DFT results

## CdSbS<sub>2</sub>Br in C2/m, holes in the valence band
HSE06 + spin-orbit coupling results
highest power factor over relaxation time (300 K): 14 ×10¹⁰ W/(m K² s)
highest power factor over relaxation time (600 K): 24 ×10¹⁰ W/(m K² s)
highest power factor over relaxation time (900 K): 36 ×10¹⁰ W/(m K² s)

## Gd2W2O9 in P-1, at 300 K
DFT-r2SCAN results
cubic forces at classical thermal displacements percent of harmonic: 14
four phonon percent of heat carrying phonons scattering: 5
tunnelling percent of conductivity: 19

## delafossite AgScO<sub>2</sub> in R-3m, holes in the valence band
r2SCAN + spin-orbit coupling results
Seebeck coefficient at 600 K (doping 1e+18 per cm³): 780 μV/K
Seebeck coefficient at 600 K (doping 1e+19 per cm³): 582 μV/K
Seebeck coefficient at 600 K (doping 1e+20 per cm³): 385 μV/K
Seebeck coefficient at 600 K (doping 1e+21 per cm³): 199 μV/K

## Ca<sub>2</sub>PdO<sub>4</sub> in Pbam, at 600 K
DFT-r2SCAN results
lattice thermal conductivity within one 100 nm grain (a): 3.3 W/(m K)
lattice thermal conductivity within one 100 nm grain (b): 3.4 W/(m K)
lattice thermal conductivity within one 100 nm grain (c): 9.3 W/(m K)

## ordered Hg<sub>0.5</sub>Zn<sub>0.5</sub>Se in P-4m2
HSE06 + spin-orbit coupling results
undoped Seebeck coefficient (600 K): -524 μV/K
undoped Seebeck coefficient (900 K): -348 μV/K

## Mg3TeO6 in R3, at 300 K
DFT-r2SCAN results
cubic forces at classical thermal displacements percent of harmonic: 13
four phonon percent of heat carrying phonons scattering: 3
tunnelling percent of conductivity: 2

## V4Co5As5 in I-4, at 300 K
DFT-r2SCAN results
median free path (heat carriers): 89 nm
median speed (heat carriers): 3.4 km/s
median lifetime (heat carriers): 22 ps

## Sm<sub>2</sub>SCl<sub>4</sub> in C2/c, free carriers (electrons)
r2SCAN + spin-orbit coupling results
highest power factor over relaxation time (300 K): 18 ×10¹⁰ W/(m K² s)
highest power factor over relaxation time (600 K): 27 ×10¹⁰ W/(m K² s)
highest power factor over relaxation time (900 K): 27 ×10¹⁰ W/(m K² s)